Formula & Space group & Functional & Result \\
\hline
NaLiZn2Ga2Si6S6 & C2/m & HSE06 hybrid DFT & computed least direct gap 1.36 eV \\
NaLiBi2Se4 & P2/m & r²SCAN+rVV10 & binding energy of a hydrogen-like donor 0.5 meV; orbital radius of a hydrogen-like donor 153.9 Å; static permittivity that screens a point charge 101.8 \\
Bi$_{2}$OSr$_{4}$ & P2$_{1}$/c & r²SCAN+rVV10 & volume 33.2 Å³ per atom \\
Ca7Y5Os4O24 & P1 & r2SCAN meta-GGA & formation energy -2.77 eV per atom \\